Within rev-vdW-DF2, SiN(C(CH3)(NCH3))(CH3) adsorbed on Si-terminated IrSi(011) (axes b < a < c) (remark: this method missed its lab check) is found to have a formation energy ΔE<sub>f</sub> with respect to gaseous CH<sub>4</sub>, NH<sub>3</sub>, SiH<sub>4</sub> and H<sub>2</sub> of 1.40 eV. CNH2 adsorbed on Si-terminated tetragonal WSi2(112) was studied in RPBE//rev-vdW-DF2 (remark: the same calculation in rev-vdW-DF2 missed its lab check), where its formation energy referenced to gas-phase CH<sub>4</sub>, NH<sub>3</sub> and H<sub>2</sub> equals 2.23 eV. Within RPBE//rev-vdW-DF2, OCHNCHO/Cu(111) (remark: the same calculation in rev-vdW-DF2 missed its lab check) is found to have a formation energy ΔE<sub>f</sub> with respect to gaseous H<sub>2</sub>O, CH<sub>4</sub>, NH<sub>3</sub> and H<sub>2</sub> of 4.52 eV. CH<sub>3</sub>N(CH)CH<sub>2</sub>(ads) on RhAl(110) with Al/Rh termination was studied in optB88-vdW//rev-vdW-DF2 (remark: the same calculation in rev-vdW-DF2 missed its lab check), where its formation energy referenced to gas-phase CH<sub>4</sub>, NH<sub>3</sub> and H<sub>2</sub> equals 3.11 eV. Within optB88-vdW//rev-vdW-DF2, CH<sub>3</sub>CH/θ-CuAl<sub>2</sub>(001) (Al-terminated) (remark: the same calculation in rev-vdW-DF2 missed its lab check) is found to have a formation energy referenced to gas-phase CH<sub>4</sub> and H<sub>2</sub> of 0.96 eV. Within r2SCAN+rVV10//rev-vdW-DF2, CH<sub>3</sub>C(O)CC(CH<sub>2</sub>)O/Mo(110) (remark: the same calculation in rev-vdW-DF2 missed its lab check) is found to have a formation energy referenced to gas-phase CH<sub>4</sub>, H<sub>2</sub>O and H<sub>2</sub> of 3.40 eV. SiI<sub>2</sub>CH<sub>2</sub>CHCH<sub>2</sub>/NiSi<sub>2</sub>(111) (Si-terminated) was studied in RPBE//rev-vdW-DF2 (remark: the same calculation in rev-vdW-DF2 missed its lab check), where its formation energy ΔE<sub>f</sub> with respect to gaseous CH<sub>4</sub>, SiH<sub>4</sub>, HI and H<sub>2</sub> equals 1.64 eV. CCHCHCCC(ads) on IrAl(110) with Al/Ir termination was studied in RPBE//rev-vdW-DF2 (remark: the same calculation in rev-vdW-DF2 missed its lab check), where its formation energy referenced to gas-phase CH<sub>4</sub> and H<sub>2</sub> equals 10.24 eV. Within optB88-vdW//rev-vdW-DF2, SiBr/TaSi<sub>2</sub>(10-12) (Si-terminated) (remark: the same calculation in rev-vdW-DF2 missed its lab check) is found to have a formation energy referenced to gas-phase SiH<sub>4</sub>, HBr and H<sub>2</sub> of -1.53 eV. SiI/NbSi<sub>2</sub>(10-12) (Si-terminated) was studied in rev-vdW-DF2 (remark: this method missed its lab check; a pose with a barely broken bond is lower; some starts fell apart, so it may be short-lived), where its formation energy referenced to gas-phase SiH<sub>4</sub>, HI and H<sub>2</sub> equals -1.77 eV. Within optB88-vdW//rev-vdW-DF2, Ti(CH3CH(CH3)OH)(CH3CH(CH3)O)2(NH2) adsorbed on N/Ti-terminated TiN(100) (remark: the same calculation in rev-vdW-DF2 missed its lab check) is found to have an energy of formation from Ti(s), CH<sub>4</sub>(g), H<sub>2</sub>O(g), NH<sub>3</sub>(g) and H<sub>2</sub>(g) of -0.40 eV. Ti(CH3CH(CH3)O) adsorbed on Si-terminated C49-TiSi2(021) (axes a < c < b) was studied in RPBE//rev-vdW-DF2 (remark: the same calculation in rev-vdW-DF2 missed its lab check), where its reaction energy to form it from solid titanium and gaseous CH<sub>4</sub>, H<sub>2</sub>O and H<sub>2</sub> equals 0.46 eV. an O vacancy near the SiO<sub>2</sub>/polar-GaN interfaces (interface 2, GaN (000-1) (N face)/amorphous SiO<sub>2</sub>, d = 4.1 Å into the SiO<sub>2</sub>, site bonded to 2 Si atoms, Fermi level at the VBM of GaN, against O<sub>2</sub> molecules) was studied in HSE (remark: one site in one model; not checked against measurements), where its ΔE<sub>f</sub>, charge state +2 equals 3.10 eV, its ΔE<sub>f</sub>, charge state +1 equals 4.19 eV and its ΔE<sub>f</sub>, charge state 0 equals 5.00 eV. SiH2SiH2 adsorbed on Ni/Si-terminated NiSi(111) was studied in rev-vdW-DF2 (remark: this method missed its lab check), where its formation energy referenced to gas-phase SiH<sub>4</sub> and H<sub>2</sub> equals -1.33 eV. Within HSE06 (relaxed in HSE06), an interstitial O2 molecule in amorphous In-Zn oxide (In:Zn = 1:1) (at a site beside a void where it rests at charge 0 as a triplet O2 molecule, with O bonded to In at 2.39 Å, and O bonded to In at 2.64 Å, Fermi level at the conduction band minimum, against O2 gas) (remark: a learned potential made the glass; not checked against measurements, and a related check on crystals missed; without dispersion; one site in one model) is found to have a ΔE<sub>f</sub> (charge 0) of 1.64 eV, a ΔE<sub>f</sub> (charge -1) of 1.00 eV and a ΔE<sub>f</sub> (charge -2) of 0.59 eV. O_i in a-In<sub>2</sub>O<sub>3</sub> (at a site where it rests at charge 0 as a peroxide ion, with O bonded to In at 2.20 Å, In at 2.49 Å, In at 2.58 Å, In at 2.65 Å, and O bonded to In at 2.21 Å, In at 2.27 Å, In at 2.31 Å, Fermi level at the conduction band minimum, against ½O2) was studied in DD-PBE0 (remark: a learned potential made the glass; not checked against measurements, and a related check on crystals missed; a single hole may be bound too weakly; one site in one model), where its ΔE<sub>f</sub> (charge -1) equals 1.04 eV. Within HISS, the H interstitial near the interfaces of a Hf<sub>0.5</sub>Zr<sub>0.5</sub>O<sub>2</sub>/SiO<sub>2</sub>/Si(001) gate stack (2.8 Å into the amorphous SiO2 from interface 3, the second interface of SiO2 with Hf0.5Zr0.5O2, bonded to 1 O at charge +1, bonded to 1 Si at charge -1, Fermi level at the VBM of Si, against H2 molecules) (remark: one site in one model; includes a wider rearrangement of the stack; not checked against measurements) is found to have a ΔE<sub>f</sub>, charge state -1 of 1.58 eV. a single F-for-O substitution in an amorphous oxide with cation composition In:Ga:Zn = 10:1:1 (on a threefold O site with In neighbors at 2.07, 2.10 and 2.16 Å in the pristine host, Fermi energy at the conduction band edge, with respect to ½F<sub>2</sub> and ½O<sub>2</sub>) was studied in HSE (remark: a learned potential made the glass; not checked against measurements; one site in one model; the ion has left its site, so it's more like an interstitial near a neutral vacancy), where its ΔE<sub>f</sub> (charge -1) equals 0.75 eV. Within HISS, oxygen interstitial close to the amorphous Al<sub>2</sub>O<sub>3</sub>/amorphous InGa<sub>3</sub>Zn<sub>2</sub>O<sub>8</sub> interface (0.9 Å into the amorphous InGa3Zn2O8 from interface 2, bonded to 1 Al + 1 In + 1 O at charge +2, bonded to 1 Ga + 1 In + 1 Zn at charge -2, Fermi level at the VBM of amorphous InGa3Zn2O8, against O2 molecules) (remark: one site in one model; includes a wider rearrangement of the stack; the defect moves or rebonds away from this site; not converged with the cell's size; its depth differs with its charge; not checked against measurements) is found to have a ΔE<sub>f</sub>, charge state -1 of 3.99 eV and a ΔE<sub>f</sub>, charge state -2 of 5.39 eV. Within r2SCAN+rVV10//rev-vdW-DF2, SiF(CH<sub>3</sub>)<sub>2</sub>/Ir(111) (remark: the same calculation in rev-vdW-DF2 missed its lab check) is found to have a formation energy ΔE<sub>f</sub> with respect to gaseous CH<sub>4</sub>, SiH<sub>4</sub>, HF and H<sub>2</sub> of -2.49 eV. Within DD-PBE0, one N atom replacing one O atom in a-InGaZnO<sub>4</sub> cooled at a rate of 270 K ps⁻¹ (E<sub>F</sub> = E<sub>CBM</sub>, chemical potentials from ½N<sub>2</sub> and ½O<sub>2</sub>, O site with bonds of 1.87 Å to Ga, 2.03 and 2.05 Å to Zn and 2.26 Å to In before substitution) (remark: a learned potential made the glass; not checked against measurements, and a related check on crystals missed; one site in one model) is found to have a ΔE<sub>f</sub> (charge +1) of 6.03 eV and a ΔE<sub>f</sub> (charge -1) of 2.94 eV. oxygen vacancy near the a-HfO<sub>2</sub>/a-In<sub>3</sub>GaZn<sub>2</sub>O<sub>8</sub> interface (mixed Hf/In/Zn coordination (1/2/1), 1.6 Å inside a-In<sub>3</sub>GaZn<sub>2</sub>O<sub>8</sub> from interface 2, E<sub>F</sub> at the top of the a-In<sub>3</sub>GaZn<sub>2</sub>O<sub>8</sub> valence band, μ set by molecular O<sub>2</sub>) was studied in HISS (remark: one site in one model; not checked against measurements), where its ΔE<sub>f</sub>, charge state 0 equals 4.94 eV. the Rh(acac)2 adsorbate on the (111) face of Rh bearing an adlayer of 15.9 silicon atoms per square nanometer (1.57 nm² cell, acac: acetylacetonate) was studied in optB88-vdW//rev-vdW-DF2 (remark: the same calculation in rev-vdW-DF2 missed its lab check on clean surfaces), where its reaction energy to form it from solid rhodium and gaseous CH<sub>4</sub>, H<sub>2</sub>O and H<sub>2</sub> equals 7.83 eV. Within optB88-vdW//rev-vdW-DF2, Al(C<sub>2</sub>H<sub>5</sub>)F/RuAl(100) (Al-terminated) (remark: the same calculation in rev-vdW-DF2 missed its lab check) is found to have a reaction energy to form it from solid aluminum and gaseous CH<sub>4</sub>, HF and H<sub>2</sub> of -1.16 eV.